[r2SCAN+rVV10] tin tungsten selenide SnW2Se6 (R-3m, rhombohedral): computed band-gap energy = 0.32 eV